First-principles data

We ran r2SCAN meta-GGA on V_O with NH added, near the amorphous SiO₂/amorphous InGaZnO₄ interface (1.3 Å into the amorphous InGaZnO4 from interface 1) (remark: one site in one model; a lower structure may be missing; not checked against measurements) and found that its energy of the passivating reaction with atom exchange against N₂ and H₂ molecules (negative when exothermic), Fermi level mid-gap in amorphous InGaZnO₄ is 0.72 eV and its E_pass for NH₃ passivation with H₂ evolution, negative if exothermic, EF = midgap of amorphous InGaZnO₄ is 1.71 eV.